- orthorhombic Ca₂₃O₃₂Ti₄Zn [Cmmm]: r2SCANh ρ 3.41 g/cm3, formation energy with respect to competing phases 28 meV/atom